Computed values

Calculations on Ca4LiSn2 (R-3m) with r²SCAN yield a heat of formation of -0.63 eV/atom.